First-principles data

With r²SCAN, we obtain for Ru substituting for Fe (13-fold site) in Fe4Co2SnSi (space group P-4m2) (1 in 16) a density of electronic states g(E) within roughly 0.4 eV on either side of the Fermi level of 0.601 states/eV per atom, a DOS spin polarization near EF of -34.17 %, a net spin magnetisation per cell of 46.89 Bohr magnetons and a maximum site-projected spin moment of 3.018 Bohr magnetons.

Calculations on CaCu11Si (space group P-1) with r2SCAN+D3(BJ) yield a density of electronic states g(E) within roughly 0.4 eV on either side of the Fermi level of 0.302 states/eV per atom.